{"compound": "monoclinic indium orthoniobate", "system": "Sr-on-Nb substitution (Sr_Nb), 1 of 4 replaced", "method": "PBEsol", "ΔE_sub [eV]": 8.19}
{"compound": "Pt2Cu3", "space_group": "C2/m", "system": "Co substituting for Pt, 1 in 12", "method": "MACE-MPA-0 (machine-learned potential)", "ΔE_sub [eV]": 0.59}
{"compound": "rhombohedral MgSeTeZn", "space_group": "R3m", "system": "Sb-on-Se substitution (Sb_Se), 1 of 7 replaced", "method": "PET-OMat-S (machine-learned potential)", "ΔE_sub [eV]": 2.63}
{"compound": "HfCoPdIn", "space_group": "F-43m", "system": "Cu substituting for Pd, 1 in 8", "method": "PBEsol", "ΔE_sub [eV]": 0.95}
{"compound": "tetragonal BaBi4Mg2Sr", "space_group": "I4mm", "system": "Sb-on-Bi substitution (Sb_Bi) (site 2 of 3), 1 of 20 replaced", "method": "HSE06", "remark": "doubtful: it includes the strain energy of another functional's geometry", "ΔE_sub [eV]": -0.31}
{"compound": "Bi2OS2", "space_group": "Cmc21", "system": "Sn substituting for Bi (3-fold site), 1 in 12", "method": "MACE-MPA-0 (machine-learned potential)", "remark": "doubtful: it relaxed to a cell whose proportions differ from the given one's by over 8%", "ΔE_sub [eV]": -0.13}
{"compound": "monoclinic Ca5S6Sr", "space_group": "C2/m", "system": "Bi-on-S substitution (Bi_S) (site 1 of 2), 1 of 18 replaced", "method": "r2SCAN", "ΔE_sub [eV]": 5.00}
{"compound": "monoclinic Hf3VZn8", "space_group": "Cm", "system": "Ga-on-Zn substitution (Ga_Zn) (site 2 of 4), 1 of 24 replaced", "method": "BEEF-vdW", "remark": "doubtful: it includes the strain energy of another functional's geometry", "ΔE_sub [eV]": -0.36}
{"compound": "tetragonal CoGdSi3", "space_group": "I4mm", "system": "Ni-on-Si substitution (Ni_Si) (5-fold site), 1 of 15 replaced", "method": "HSE06", "remark": "doubtful: it includes the strain energy of another functional's geometry", "ΔE_sub [eV]": -0.02}
{"compound": "monoclinic AuGaLa6", "space_group": "C2/m", "system": "Ge-on-Ga substitution (Ge_Ga), 1 of 4 replaced", "method": "r2SCAN", "ΔE_sub [eV]": -0.51}
{"compound": "chalcopyrite magnesium silicon diphosphide", "space_group": "I-42d", "system": "Nb-on-Mg substitution (Nb_Mg), 1 of 10 replaced", "method": "vdW-DF-cx", "remark": "doubtful: it includes the strain energy of another functional's geometry", "ΔE_sub [eV]": 2.54}
{"compound": "rhombohedral As2Ga5N2P", "space_group": "R3m", "system": "S-on-As substitution (S_As) (site 2 of 2), 1 of 8 replaced", "method": "r2SCAN+rVV10+SOC", "remark": "doubtful", "ΔE_sub [eV]": -0.88}